DFT-PBEsol predicts that Sc₃Sb₂ [No. 166] has an atomic volume of 25 Å³ per atom.
DFT-PBEsol gives Mg2Rh [C2/m] an atomic volume of 17 Å³ per atom.
DFT (LDA) gives Ni4ZnSb [C2/m] a calculated energy gap of 0.0 eV.
vdW-DF-cx gives thortveitite-type In₂Si₂O₇ (+2% uniaxial strain along [001]) a calculated lowest direct bandgap of 2.586 eV.
DFT (LDA) predicts that ordered Cs₁.₅Li₁.₅As [No. 166] has an atomic volume of 31 Å³ per atom.
hybrid DFT (HSE06) gives BeCd₂Zn₅S₈ [No. 160] an atomic volume of 21 Å³ per atom.
DFT-PBEsol predicts that Ba₁₀LaMg [No. 139] has a density of states N(E) averaged over approximately E_F ± 0.4 eV of 1.590 states/eV per atom.
DFT-PBEsol gives LuPtSi [Pnma] (on the lattice of HfPtSi) a calculated energy gap of 0.0 eV.